## (101) face of α-cristobalite (SiO₂) bearing 4.9 single silanols (≡Si–OH) per square nanometre, reaction O-SiH(NMe2)2* + NH3 → O-Si(NH2)(NMe2)2* + H2 (co-reactant's ligand exchange; following O-H* + SiH(NMe2)3 → O-SiH(NMe2)2* + HNMe2; the grafted Si is bonded to one O of the surface), 1.63 nm² cell
r²SCAN+rVV10 results
highest occupied orbital energy E_HOMO of the reacted slab (vacuum level at zero, any gaseous product desorbed): -5.25 eV
vacuum-referenced LUMO level of the slab after the step and desorption of any gaseous product: -0.83 eV
outward dipole of the supercell after the reaction and removal of any gaseous by-product, minus that of the pre-reaction surface: 0.22 e Å